Computed values

gaseous BHFCl, name: chlorofluoroborane
functional: r2SCAN-D4//ωB97X-D3(BJ)
remark: this method's mean absolute error is over its lab check's limit
VIE: 12.12 eV